DFT results

## amorphous Al2O3 with 7.2 F atoms/nm², surface Al atom (bonded to F and 4 O, and to C of the adsorbate; 1.8 Å below the adsorbate-free surface's top heavy atom) beside intact adsorbed CF2, coverage 0.90 per nm²
r²SCAN ΔSCF on r²SCAN+rVV10 geometries results
remark: its lab check passed, but had no case like this; one small patch, and a learned potential made the glass; the surface is metastable, as it has a lower form; at best metastable, as a reacted form is lower
core-level Al 2p3/2 binding-energy shift (relative to the substrate's own line): 0.60 eV
initial-state part of the Al 2p3/2 shift (relative to the substrate's own line): 0.46 eV
final-state (screening) part of the Al 2p3/2 shift (relative to the substrate's own line): 0.14 eV

## bare β-Si3N4(10-10), C atom (bonded to 3 H and C; C-C 1.53 Å) of intact adsorbed ZnEt2, coverage 0.76 per nm²
r²SCAN+rVV10 results
remark: at best metastable, as a reacted form is lower
shortest bond length C-H: 1.09 Å
longest bond length C-H: 1.10 Å
height above the adsorbate-free surface's top heavy atom: 3.2 Å

## orthorhombic lead zirconium oxide (PbZrO3) [Pbam, orthorhombic], interstitial phosphorus atom (P(i)), with the pure elements as reservoirs
r²SCAN with HSE06 band edges results
remark: a lower state may be missing; an unsure finite-size correction; not checked against measurements
formation energy with Fermi level in mid gap: 1.17 eV
most stable charge with Fermi level in mid gap: 5 e

## non-crystalline In-Ga oxide of metal composition In:Ga = 2:1, Ga atom (bonded to 4 O at 1.82 to 1.92 Å), defect-free, quenched sample 7
LAK on r²SCAN geometries results
remark: such values missed their lab check; a learned potential made the glass
quadrupole coupling C_Q of ⁷¹Ga: 22.6 MHz

## Ge dangling bond (backed by two Ge and one Si) with added NH2 near the interface of SiO2 on relaxed Si0.25Ge0.75(001), 0.5 Å into the Si0.25Ge0.75 from interface 2
HSE06 results
remark: one site in one model; the site was built around H, so may be tight; a lower structure may be missing; not checked against measurements
passivation reaction energy (negative if exothermic) exchanging atoms with N2 molecules and H2 molecules (Fermi level at mid-gap of Si0.25Ge0.75): -1.04 eV
passivation reaction energy (negative if exothermic) from NH3, releasing 1/2 H2 (Fermi level at mid-gap of Si0.25Ge0.75): 0.07 eV

## hydrogen interstitial (H_i) in a-In-Si-Zn-O with In:Si:Zn = 3:1:2, mean over samples
HISS results
remark: a learned potential made the glass; not checked against measurements; some of its traps are shallow in r2SCAN, and may ionise in a larger cell
transition level below conduction band (+1/-1, between each charge's most stable site): -0.14 eV

## sinoite (disilicon dinitride oxide), substitutional antimony impurity at the silicon site (SbSi), net spin 1 μB at charge 0 and 0 μB at charge -1
DD-r²SCAN results
remark: such values missed their lab check
emission width at 0 K (electron capture at charge 0): 0.61 eV
emission width at 0 K (hole capture at charge -1): 0.59 eV

## cubic boron nitride, substitutional manganese impurity at the boron site (MnB), charge 0, spin 2, about D2d symmetry, nucleus: B with 4 N at 1.50 to 1.58 Å, 2.63 Å from the atom with the most spin, mean of 4 alike
r²SCAN on HSE06 geometries results
remark: the ground state is unsure
quadrupole coupling eQVzz/h of ¹¹B: 0.33 MHz
net spin on the atom (in its Voronoi cell): 0.016 electrons

## zinc-blende gallium monoarsenide [F-43m, cubic], pair made of a substitutional sulfur impurity at the arsenic site and an interstitial hydrogen atom (S(As)–H(i)), net spin 0 μB at charge +2 and 1 μB at charge +1, in a metastable form at charge +1
HSE06 results
remark: one charge is never the lowest (negative U); the pair isn't bound at some charges; such values missed their lab check
relaxation energy (charge +2, from the geometry of charge +1): 0.40 eV
Huang Rhys factor (charge +2, from the geometry of charge +1): 20
effective phonon energy (charge +2, along the +2/+1 configuration coordinate): 20 meV
relaxation energy (charge +1, from the geometry of charge +2): 0.33 eV
Huang Rhys factor (charge +1, from the geometry of charge +2): 18
effective phonon energy (charge +1, along the +2/+1 configuration coordinate): 18 meV

## amorphous In-Ga oxide (In:Ga = 1:5), Ga atom (bonded to 4 O and 1 H; to 5 O without the defect; 1.90 Å from the defect) at an O vacancy holding two H (charge 0; as two H on metals; the missing O was bonded to 3 Ga; nearest metals Ga at 2.0 Å, Ga at 2.1 Å, Ga at 2.5 Å, Ga at 3.4 Å and In at 3.5 Å)
r2SCAN results
remark: such values missed their lab check; a learned potential made the glass
quadrupole coupling C_Q of ⁷¹Ga: -26.0 MHz
field-gradient asymmetry η: 0.82

## zinc-blende cadmium(II) telluride, substitutional rhenium impurity at the cadmium site (ReCd)
DD-RSH-CAM results
remark: spin-orbit coupling matters here, and is left out; less sure for a partly filled d or f shell
transition level above valence band (+1/0): 0.74 eV
transition level below conduction band (+1/0): 1.22 eV

## bilayer of α-In2Se3-type Al2Te3 (fourfold side down) midway between AbBcA BcCaB and AbBcA CaAbC stacking, sites lettered from the bottom, anions in capitals
HSE06-D3(BJ) on r²SCAN+rVV10 geometries results
remark: not checked against measurements; rough, as the gap is nearly or fully closed
electrostatic potential step (vacuum above minus below): -2829.6 mV

## atomic I adsorbed on Ru(0001) precovered with 1.3 dmbd per nm², 1.59 nm² cell, dmbd: 2,3-dimethylbutadiene
rev-vdW-DF2 results
net Bader charge on the adsorbate: -0.20 e
work function change on adsorption: -0.10 eV
highest harmonic wavenumber of the adsorbate: 126 cm-1

## a Ge dangling bond (backed by three Ge) with added OH near the interface of GeO2 on Ge(001), 1.4 Å into the Ge from interface 2
HISS results
remark: one site in one model; the site was built around H, so may be tight; a lower structure may be missing; the passivant also bonds to other atoms; its depth differs with its charge; not checked against measurements
binding energy (positive if bound) relative to a free OH radical (charge 0 before and after): 3.25 eV
binding energy (positive if bound) relative to a free OH radical (Fermi level at the VBM of Ge): 3.25 eV
binding energy (positive if bound) relative to a free OH radical (Fermi level at mid-gap of Ge): 3.14 eV
binding energy (positive if bound) relative to a free OH radical (Fermi level at the CBM of Ge): 2.68 eV

## a shorted capacitor of wurtzite AlN (0001) between Ti-ended TiN(111) electrodes, 8 cation planes thick, rock-salt TiN strained to fit the film, abrupt single-domain model, with 2/3 N added for each outermost cation at its top interface, polarized away from the top interface
LDA on r²SCAN+rVV10 geometries results
remark: the same calculation in HSE06 missed its lab check; an electrode reconstructed
electron barrier (interface that the polarization points away from): 2.80 eV
electron barrier (interface that the polarization points toward): 2.21 eV
hole barrier (interface that the polarization points away from): 1.51 eV
hole barrier (interface that the polarization points toward): 2.10 eV

## non-crystalline Ga-Zn oxide of metal composition Ga:Zn = 1:2, O atom (neighbours Ga at 1.84 Å (which has 4 O), Zn at 1.89 Å (4 O), Zn at 1.94 Å (4 O)), defect-free, quenched sample 5
HSE06 ΔSCF on r²SCAN geometries results
remark: not checked against measurements; a learned potential made the glass
core-level O 1s binding-energy shift (relative to its element's mean in the defect-free film): 0.02 eV

## freestanding (-111)-oriented monoclinic HfO2 (P21/c) thin film with a thickness of 6 cation layers, bare, doped with 2 Y for Hf and 1 O vacancy per 44 Å² cell, dopants in the second cation layer
r²SCAN on r²SCAN+rVV10 geometries results
remark: the same calculation in r2SCAN+rVV10 missed its lab check; includes a move of the O vacancy to the surface
segregation energy from the film's middle (negative if favorable): -0.509 eV per Y

## gas-phase oxidative addition (OA) step [Ir(acac)(CO)] + GeH4 → [IrH(GeH3)(acac)(CO)], acac: acetylacetonate
PBE0-D3(BJ)//ωB97X-D3(BJ) results
remark: the same calculation in ωB97M-V missed its lab check on transition metals' reaction enthalpies
reaction enthalpy at 298 K: -241.5 kJ/mol

## non-crystalline In–Ga–Zn oxide with [In]:[Ga]:[Zn] = 2:1:2, In atom (bonded to 5 O; to 4 O without the defect; 2.66 Å from the defect) at interstitial H (charge -1; as a hydroxyl; nearest metals Zn at 2.5 Å, In at 2.7 Å, In at 2.8 Å, In at 3.0 Å and Zn at 3.1 Å)
r2SCAN results
remark: not checked against measurements; a learned potential made the glass; metals trap two of the electrons, and in HSE06 such forms are almost never as stable as charge +1; includes a lasting rearrangement of the glass; without the cell's charged background, about 0.2 eV higher per unit of positive charge; with the core hole its sign may differ
initial-state In 1s binding-energy shift (relative to its element's mean in the defect-free film): -0.25 eV
initial-state In 1s binding-energy shift (relative to the same atom without the defect): -0.41 eV

## Sr-doped polar orthorhombic HfO2 (Pca2₁) with Sr on 3.12% of cation sites and charge-compensating vacancies on 1.56% of O sites, (001) film at +2% biaxial strain, one quasi-random Hf31SrO63 cell
r²SCAN+rVV10 results
mean Bader charge of Sr: 1.59 e

## wurtzite Al0.67Sc0.33N (0001) film sandwiched between short-circuited IrO2-terminated SrIrO3(001) electrodes, 8 cation planes thick, ordered alloy with zigzag chains of the rarer cation, cubic perovskite SrIrO3 strained to fit the film, single domain, polarity named as it started, at the interface that the polarization points away from
r²SCAN+rVV10 results
remark: not checked against measurements; the electrode is strained by up to 5.1%; the film didn't stay uniform, so its phase and any polarization are only the starting ones; an electrode reconstructed; an interface reacted; the film reconstructed here
areal density of N-N bonds: 1.2 per nm²
shortest length of N-N bonds: 1.32 Å
mean length of N-N bonds: 1.32 Å

## cubic gallium(III) antimonide (GaSb) [F-43m, cubic], copper interstitial at the Ga-core 90-degree Shockley partial, Burgers vector 1/6⟨112⟩, line along ⟨110⟩, glide plane (111), core structure: glide set, with the double-period reconstruction, one defect per 17.3 Å of line
r2SCAN results
remark: this method missed its lab check in Si; includes the potential of a charged line, which depends on the cell
binding energy to the dislocation (positive if they attract, Fermi level 0.07 eV above the valence band): 0.74 eV
binding energy to the dislocation (positive if they attract, Fermi level 0.37 eV above the valence band): 0.74 eV

## SiHF* → SiF* + H* on Si-terminated ZrSi2(021) (c < a < b)
harmonic transition-state theory on rev-vdW-DF2 results
remark: this method missed its lab check on barriers; the barrier may be too low, as DFT didn't follow the whole path
log10 of the forward rate constant in s⁻¹ (200 °C): 11.9
log10 of the forward rate constant in s⁻¹ (300 °C): 12.1
log10 of the forward rate constant in s⁻¹ (400 °C): 12.2
log10 of the backward rate constant in s⁻¹ (300 °C, per site at unit coverages): 6.5

## hydroxyl-covered monoclinic ZrO2(-111) with a bridging OH density of 4.5 × 10¹⁴ cm⁻², Zr atom (in C3H9NOZr; bonded to N and O, and to 3 O of the surface) of the adsorbed product of the step (O)2Zr(NEtMe)2* + H2O → (O)2Zr(NEtMe)(OH)* + HNEtMe (earlier: Zr(NEtMe)4 binds at O-H and loses NEtMe as HNEtMe, then the grafted group loses NEtMe as HNEtMe to another O-H), coverage 0.75 per nm²
HSE06 ΔSCF on r²SCAN+rVV10 geometries results
remark: its lab check passed, but had no case like this; its calibration, in a metal, may not carry over; the product may have lower forms; less sure for a transition metal in a compound
core-level Zr 3d5/2 binding energy (from the vacuum level of the adsorbate-free surface, calibrated to one measured line): 185.39 eV